Simulation summary

Calculations on an In atom (neighbours O at 2.03, 2.10, 2.13, 2.13 and 2.30 Å; nearest metal Ga at 2.89 Å; 2.46 Å from the defect) at interstitial H (charge +1; as a hydroxyl; nearest metals In at 2.5 Å, Ga at 2.5 Å, Zn at 2.5 Å, In at 2.5 Å and In at 3.0 Å) in InGaZnO4 in the amorphous phase with HSE06 on r²SCAN geometries (remark: such values missed their lab check, which had only other elements; a learned potential made the glass) yield a ¹¹⁵In nuclear quadrupole coupling constant (C_Q) of 230 MHz and a quadrupole asymmetry parameter η of 0.39.